DFT results

Within GGA-PBE, ordered Zr0.5Ti0.5Se2 in P21, No. 4 is found to have a formation enthalpy of -1.08 eV per atom.